Computed values

compound	symmetry	case	theory	remark	result
Al2O3 on (0001) GaN	-	Al atom (bonded to 3 O at 1.76 to 1.80 Å and 1 N at 1.86 Å; 0.9 Å into the amorphous Al2O3 from the interface at the N face (000-1) of GaN) in a stack	r2SCAN ΔSCF on HSE06 geometries	atoms' shifts narrowly missed their lab check; one small model of the interface; the glass has partly ordered; the frozen core made Al's shifts 12% off in test molecules	core-level Al 2p binding-energy shift (relative to the mean line inside the amorphous Al2O3) -0.22 eV
amorphous In-Zn mixed oxide with a molar In-to-Zn ratio of 1:2	-	H atom (neighbours Zn at 1.69 Å (which has 3 O), In at 1.87 Å (4 O); nearest O at 2.77 and 2.78 Å) at an O vacancy holding two H (charge +2; as one H on metal and a hydroxyl; the missing O was bonded to 2 In and 2 Zn; nearest metals Zn at 2.0 Å, In at 2.1 Å, In at 2.6 Å, Zn at 3.0 Å and Zn at 3.0 Å)	HSE06 on r2SCAN geometries	such values missed their lab check, which had only other elements; a learned potential made the glass	quadrupole coupling C_Q of ²H 0.060 MHz; field-gradient asymmetry η 0.37
hydrolysis of the Si–N bond in the silicon nitride cluster model Si(OH)3-NH2 by water in aqueous solution	-	associative pathway in pure water, 4 extra explicit H2O	ωB97M-V/C-PCM//B3LYP-D4	this method missed its lab check	Gibbs energy of the reactant complex relative to the separated reactants (25 °C) 11.9 kJ/mol; Gibbs energy of the first transition state relative to the separated reactants (Si-O forms and H transfer, 25 °C) 57.6 kJ/mol; Gibbs energy of the first intermediate relative to the separated reactants (adduct, 25 °C) 57.6 kJ/mol; Gibbs energy of the second intermediate relative to the separated reactants (adduct, 25 °C) -2.2 kJ/mol; Gibbs energy of the third transition state relative to the separated reactants (Si-N breaks, 25 °C) 6.4 kJ/mol; Gibbs energy of the product complex relative to the separated reactants (25 °C) -19.2 kJ/mol
Hf(NMe2)4 adsorbed on bare Si0.5Ge0.5(100), with buckled dimers (p(2×2))	-	coverage 0.82 per nm², intact	r2SCAN+rVV10	one random arrangement of the alloy; a bond of the surface opens	deformation energy of the surface 0.84 eV; deformation energy of the adsorbate 2.90 eV; interaction energy of the deformed adsorbate and surface -7.86 eV; nonlocal dispersion term of the adsorption energy -0.89 eV
Ir(111) surface carrying 7.9 adsorbed chlorine atoms per nm², with no termination before adsorption	-	reaction 1/2 Cl2(g) → Cl(surface), 0.76 nm² supercell	RPBE//r2SCAN+rVV10	r2SCAN+rVV10 missed its lab check	mean reaction energy (from zero up to this coverage) -1.07 eV; mean reaction energy (from 5.2 per nm² up to this coverage) -0.93 eV
amorphous Si3N4, surface groups: 4.3 NH2/nm² + 4.3 NH/nm²	-	full inhibitor layer of butanethiol (bound by BuSH + NH2* → C4H9S* + NH3), lateral cell area 1.16 nm², 2.6 molecules per square nanometre	rev-vdW-DF2//r2SCAN+rVV10	r2SCAN+rVV10 missed its lab check on layers' densities and losses; one patch of a glass that a learned potential made; the slab has a lower form; this layer may not form	mean reaction energy per molecule -0.39 eV; reaction energy of putting back the most weakly held molecule -0.41 eV
bare amorphous InGaZnO4 substrate	-	surface O atom (bonded to 2 Ga, and to Al of the adsorbate; 0.4 Å below the adsorbate-free surface's top heavy atom) beside intact adsorbed AlMe2Cl, surface coverage 0.86 nm⁻²	r2SCAN ΔSCF on r2SCAN+rVV10 geometries	its lab check passed, but had no case like this; one small patch, and a learned potential made the glass; at best metastable, as a reacted form is lower	core-level O 1s binding energy (from the vacuum level of the adsorbate-free surface, calibrated to one measured line) 537.33 eV; core-level O 1s binding-energy shift (relative to the substrate's own line) 1.29 eV; initial-state part of the O 1s shift (relative to the substrate's own line) 0.79 eV; final-state (screening) part of the O 1s shift (relative to the substrate's own line) 0.50 eV
PdAsSe	P213	r2SCAN structure	PBEsol	-	product ρλ of resistivity and mean free path (constant mean free path) 16.8 ×10⁻¹⁶ Ω m²